Formula; Symmetry; Theory; Bulk modulus K [GPa]
LiTaIrIn; F-43m; PET-OMat-S (machine-learned potential); 165
Zn2SnSiSb3P; P1; PBEsol; 57
Hg2SiS4; I-42m; PBEsol; 35
BaHfSe3; P-1; PBEsol; 36
Y4AsBi3; Cmmm; PBEsol; 65
CaLaLuZn; I4/mmm; r2SCAN; 32
CaHf2Pt2; I4/mmm; PET-OMat-S (machine-learned potential); 107
Ti4Ru3Al; Pmmm; PBEsol; 200